Computed values

r2SCAN+rVV10 predicts that one Fe atom on a free-standing octahedral (1T) SnS2 monolayer missing one S atom from the upper face and a nearest S atom from the lower face (remark: this method missed its lab check) has a saddle-point energy for permeation relative to the free atom of -2.70 eV, an energy of the penetration transition state referenced to bulk Fe of 2.19 eV and an energy of the penetration transition state referenced to the adatom on the pristine sheet of 0.96 eV.